Q: What does DFT-LDA give for a (0 0 1)-oriented surface of MoCr2Si6 in C222, no. 21 (d_slab = 12.9 Å) (remark: doubtful: it includes the strain energy of another functional's geometry)?
A: The surface energy is 2.29 J/m².